Computed values

- GeSiO4 (C2221), (110) surface, 5.0 Å film: HSE06@PBE IP 9.84 eV
- Ta3Nb2VN6 (P3), neutral N vacancy (next to 1 Nb, 3 Ta and 1 V), 36-atom cell: DFT-PBEsol DOS within ~0.4 eV of EF 0.234 states/eV per atom, spin polarisation in the vicinity of the Fermi level 6.74 %, total spin magnetic moment of the cell 0.879 μB, largest local spin magnetic moment μ_spin 0.622 μB